DFT results

| Formula | Space group | System | Functional | Remark | Result |
|---|---|---|---|---|---|
| TaMoSe$_3$Te | - | 2D sheet, in-plane ε$_{xx}$ = ε$_{yy}$ = -1% | PET-OMat-S (machine-learned potential) | - | strain energy 1.933 meV atom⁻¹; mean normal membrane stress (tension positive) -0.895 N/m |
| MoPb$_2$ | P6$_4$22 | ε_[1-100] = -2.25%, uniaxial | GGA-PBEsol | - | strain energy 4.362 meV atom⁻¹; uniaxial stress (tension positive) -2.970 GPa |
| Ge3Si | P-6m2 | -1.5% uniaxial strain along [0001] | GGA-PBEsol | - | strain energy 2.641 meV atom⁻¹; uniaxial stress (tension positive) -2.461 GPa |
| Nd$_2$NiO$_4$ | I4/mmm | (110) in-plane biaxial strain of +2% | rigid-ion Morse (force field) | - | strain energy 8.888 meV atom⁻¹; average in-plane normal stress (+ tensile, − compressive) 4.866 GPa |
| TaW2 | Fmmm | -2.4% biaxial strain in the (001) plane | EAM (force field) | - | strain energy 30.13 meV atom⁻¹; average in-plane normal stress (+ tensile, − compressive) -12.81 GPa |
| NiAuSn$_8$ | C222 | (001) in-plane biaxial strain of +2% | GGA-PBEsol | doubtful | strain energy 7.283 meV atom⁻¹ |
| Ge$_2$PtS$_3$Se$_3$ | - | 2D sheet, in-plane ε$_{xx}$ = ε$_{yy}$ = +1% | MACE-MPA-0+D3(BJ) (machine-learned potential) | - | strain energy 2.276 meV atom⁻¹; mean normal membrane stress (tension positive) 0.995 N/m |
| Ti$_3$CN$_2$ | P-3m1 | (11-20) in-plane biaxial strain of +1% | GFN1-xTB (tight binding) | - | strain energy 2.781 meV atom⁻¹; average in-plane normal stress (+ tensile, − compressive) 4.214 GPa |
| orthorhombic Hf1 Nb1 O4 | No. 59 | +1% biaxial strain in the (001) plane | PET-OMAD-S (machine-learned potential) | - | strain energy 3.716 meV atom⁻¹; average in-plane normal stress (+ tensile, − compressive) 5.577 GPa |
| MoSeTe | P-6m2 | (0001) in-plane biaxial strain of -1.5% | PBE+D3(BJ) | - | strain energy 6.247 meV atom⁻¹; average in-plane normal stress (+ tensile, − compressive) -3.023 GPa |
| ordered Sn$_{0.25}$Ge$_{0.625}$Si$_{0.125}$ | P3m1 | +3.38% [11-20]/[1-100] shear strain | SevenNet-l3i5 (machine-learned potential) | - | strain energy 2.048 meV atom⁻¹; σ$_{shear}$ 0.748 GPa |
| Cd2SeTe | P-4m2 | -2.4% biaxial strain in the (001) plane | PET-OMAD-S+D3(BJ) (machine-learned potential) | - | strain energy 4.618 meV atom⁻¹; average in-plane normal stress (+ tensile, − compressive) -1.008 GPa |
| Zr2Ti3N5 | R-3m | +1.5% biaxial strain in the (0001) plane | MACE-MPA-0 (machine-learned potential) | - | strain energy 6.049 meV atom⁻¹; average in-plane normal stress (+ tensile, − compressive) 6.027 GPa |
| caesium hexafluorotitanate (Cs$_2$TiF$_6$) | P-3m1 | ε_[1-100] = +2.4%, uniaxial | GGA-PBEsol | - | strain energy 0.891 meV atom⁻¹; uniaxial stress (tension positive) 0.762 GPa |
| Pt$_3$In$_3$Sn$_2$ | Pmm2 | (100) in-plane biaxial strain of -0.5% | GGA-PBE | doubtful: the k-mesh, or the interpolation on it, may be too coarse | strain energy 0.494 meV atom⁻¹; average in-plane normal stress (+ tensile, − compressive) -0.389 GPa |
| ordered Ga$_{0.6}$Al$_{0.4}$As$_{0.6}$Sb$_{0.4}$ | I-4m2 | ε_[110] = +1.5%, uniaxial | GGA-PBE | - | strain energy 1.162 meV atom⁻¹; uniaxial stress (tension positive) 0.994 GPa |
| YSc$_2$InN$_4$ | I-4m2 | (001) in-plane biaxial strain of +1.5% | r²SCAN | - | strain energy 6.100 meV atom⁻¹; average in-plane normal stress (+ tensile, − compressive) 5.003 GPa |
| PdNiSi$_2$ | Pmn2$_1$ | ε_[001] = +1%, uniaxial | GGA-PBEsol | - | strain energy 0.480 meV atom⁻¹; uniaxial stress (tension positive) 1.269 GPa |
| In3Ga3WO12 | R3 | +2% biaxial strain in the (0001) plane, other dimensions held | PET-OMat-S (machine-learned potential) | - | strain energy 7.460 meV atom⁻¹; average in-plane normal stress (+ tensile, − compressive) 4.721 GPa |
| CsK | Pm-3m | -2% biaxial strain in the (001) plane | PET-OMat-S (machine-learned potential) | - | strain energy -0.766 meV atom⁻¹; average in-plane normal stress (+ tensile, − compressive) 0.023 GPa |
| ordered Sn$_{0.625}$Ge$_{0.375}$ | P-43m | (001) in-plane biaxial strain of +2.4%, no out-of-plane cell relaxation | MACE-MPA-0 (machine-learned potential) | - | strain energy 8.522 meV atom⁻¹; average in-plane normal stress (+ tensile, − compressive) 1.737 GPa |
| Ba$_2$SnTiO$_6$ | P4/mmm | (110) in-plane biaxial strain of +0.5% | PET-OMat-S (machine-learned potential) | - | strain energy 0.665 meV atom⁻¹; average in-plane normal stress (+ tensile, − compressive) 1.516 GPa |
| ordered Ga$_{0.2}$Al$_{0.8}$Sb | Imm2 | (010) in-plane biaxial strain of -2.25%, no out-of-plane cell relaxation | GGA-PBEsol | doubtful | strain energy 12.61 meV atom⁻¹ |
| Zn$_3$InScO$_6$ | R3m | +3% axial strain along [11-20] at fixed cross-section | PET-OMAD-S (machine-learned potential) | - | strain energy 7.787 meV atom⁻¹; uniaxial stress (tension positive) 6.491 GPa |